Computed values

At the DFT (LDA) level, Sc4Se4TeS in C2/m (remark: doubtful: it includes the strain energy of another functional's geometry) shows an energy of mixing ΔE_mix (reference states: Sc2Se2Te and Sc2Se2S, both in space group Immm) of 26.15 meV/atom.